Simulation summary

Within DFT-PBEsol, Sr4BeCdP2As2 [Pm, #6] is found to have a cell volume per atom of 27.0 Å3/atom.
Within DFT-HSE06, CoNi2Al3 [P4/mmm, #123] (remark: doubtful: it includes the strain energy of another functional's geometry) is found to have an enthalpy of formation of -0.64 eV per atom.
NbCr2Si [Ama2, #40] was studied in HISS, where its density of states within about 0.2 eV of the Fermi energy equals 0.388 states/eV per atom.
Within PET-MAD-S 1.6+D3(BJ) (machine-learned potential), Zr2S3Se [C2/m, #12] is found to have a cell volume per atom of 24.0 Å3/atom.
Within DFT-r2SCAN, WCuAl [P3_112, #151] is found to have a density of states within about 0.2 eV of the Fermi energy of 0.537 states/eV per atom.
NaBTiO4 [I-4] was studied in SCAN, where its enthalpy of formation equals -2.85 eV per atom.
CdMnS2 [Pmm2, #25] was studied in DFT-PBEsol (remark: not the ground state), where its cell volume per atom equals 22.8 Å3/atom.
spinel TiS2 ((110) plane strained biaxially by -2.25%) was studied in DFT-PBEsol, where its total energy per atom referenced to zero strain equals 6.844 meV per atom and its average in-plane stress (σxx + σyy)/2 (tensile > 0) equals -2.703 GPa.
Within DFT-r2SCAN, CoPt8 [I4/mmm, #139] is found to have a density of states within about 0.2 eV of the Fermi energy of 1.036 states/eV per atom, a spin polarization near EF of -15.34 %, an isotropic shear modulus μ (Hill approximation) of 87.44 GPa, a Young's modulus (Voigt–Reuss–Hill average) of 235.8 GPa, a C11 of 386.9 GPa and a C12 of 172.5 GPa.
Within rev-vdW-DF2, WTaTiC3 [P-6, #174] is found to have a cell volume per atom of 10.9 Å3/atom.
Within WC, Li2PtSb [F-43m, #216] is found to have a cell volume per atom of 15.7 Å3/atom.
CaPdAgGa [R3m] was studied in DFT-PBEsol, where its wavenumber of the lowest-lying optical phonon at the Brillouin zone centre (negative if imaginary) equals 75.73 cm-1, its 300 K lattice-scattering resistivity in the basal plane equals 12.46 μΩ-cm, its phonon resistivity ρph parallel to c at T = 300 K equals 39.93 μΩ-cm, its λep equals 0.585 and its electron MFP at 300 K equals 6.395 nm.
Within SevenNet-0 (machine-learned potential), SrSiNb2O8 [C2/m, #12] is found to have an isotropic shear modulus μ (Hill approximation) of 29.09 GPa, a Young's modulus (Voigt–Reuss–Hill average) of 74.84 GPa, a νH of 0.286, a longitudinal wave velocity of the polycrystalline aggregate of 4.979 km/s, a polycrystalline shear wave velocity of 2.725 km/s and an elastic Debye temperature θD of 365.4 K.
Within DFT-PBEsol, KLiMgTe2 [I-4m2, #119] is found to have a wavenumber of the lowest-lying optical phonon at the Brillouin zone centre (negative if imaginary) of 60.59 cm-1, a direction-averaged optical dielectric constant of 5.147, a Tr(κL)/3 at 300 K of 0.895 W m-1 K-1, a c-axis κ_lat at 300 K of 0.585 W m-1 K-1, an isotropic average of the lattice thermal conductivity tensor at 300 K in the absence of isotopic disorder of 0.925 W m-1 K-1 and a long-wavelength index of refraction (isotropic average) of 2.269.
Within DFT-r2SCAN, BaPdAgZn [R3m, #160] is found to have a cell volume per atom of 24.8 Å3/atom.
SnGeSSe [R3m, #160] (P = 0.5 GPa) was studied in DFT-r2SCAN, where its calculated band-gap energy equals 0.38 eV.